DFT results

Within r2SCAN-D4//ωB97X-D3(BJ), the gas-phase ion-pair formation e⁻ + MoCp2Cl2 → MoCp2Cl⁺ + Cl⁻ + e⁻ (remark: not checked against measurements; a ground state's spin is unsure) is found to have a thermochemical threshold E_th(0 K) of 5.60 eV.

the gas-phase ion-pair formation e⁻ + SbH2(vinyl) → SbH2⁻ + C2H3⁺ + e⁻ was studied in PBE0-D3(BJ)//ωB97X-D3(BJ) (remark: not checked against measurements), where its thermochemical threshold E_th(0 K) equals 10.08 eV.

the gas-phase dissociative electron attachment e⁻ + InMeI → InMe⁻ + I was studied in ωB97M-V//ωB97X-D3(BJ) (remark: not checked against measurements), where its thermochemical threshold E_th(0 K) equals 1.48 eV.

the gas-phase dissociative electron attachment e⁻ + AlEtCl → AlCl + C2H5⁻ was studied in r2SCAN-D4//ωB97X-D3(BJ) (remark: not checked against measurements), where its thermochemical threshold E_th(0 K) equals 1.78 eV.

Within B2GP-PLYP-D3(BJ)//ωB97X-D3(BJ), the gas-phase dissociative ionization e⁻ + Mo(SiMe3)F5 → MoF5 + SiMe3⁺ + 2 e⁻ (remark: not checked against measurements; the neutral has a lower form) is found to have a thermochemical threshold E_th(0 K) of 7.71 eV.

Within B2GP-PLYP-D3(BJ)//ωB97X-D3(BJ), the gas-phase dissociative electron attachment e⁻ + Si(iBu)F2 → SiF2 + iBu⁻ (remark: not checked against measurements) is found to have a thermochemical threshold E_th(0 K) of 1.68 eV.

Within B2GP-PLYP-D3(BJ)//ωB97X-D3(BJ), the gas-phase electron-impact dissociative ionization WO2H2 + e⁻ → H⁺ + WO2H + 2e⁻ (remark: not checked against measurements) is found to have a thermochemical threshold E_th(0 K) of 17.00 eV.

Within CCSD(T)//ωB97X-D3(BJ), the gas-phase ion-pair formation e⁻ + PhCN → Ph⁺ + CN⁻ + e⁻ (parent molecule: benzonitrile) (remark: not checked against measurements) is found to have a thermochemical threshold E_th(0 K) of 10.11 eV.

Within ωB97M-V//ωB97X-D3(BJ), the gas-phase ion-pair formation e⁻ + Zr(tBu)Cl3 → ZrCl3⁻ + tBu⁺ + e⁻ (remark: not checked against measurements; a ground state's spin is unsure) is found to have a thermochemical threshold E_th(0 K) of 7.80 eV.

gas-phase negative ion formation via e⁻ + HfH2F2 → HfHF2 + H⁻ was studied in PBE0-D3(BJ)//ωB97X-D3(BJ) (remark: not checked against measurements), where its thermochemical threshold E_th(0 K) equals 2.71 eV.

Within PBE0-D3(BJ)//ωB97X-D3(BJ), the gas-phase electron-impact dissociative ionization e + SnCl3I → SnCl3⁺ + I + 2e (remark: not checked against measurements) is found to have a thermochemical threshold E_th(0 K) of 11.10 eV.

Within B2GP-PLYP-D3(BJ)//ωB97X-D3(BJ), the gas-phase electron-impact dissociative ionization PdO2 + e⁻ → O⁺ + PdO + 2e⁻ (remark: not checked against measurements; a ground state's spin is unsure) is found to have a thermochemical threshold E_th(0 K) of 15.98 eV.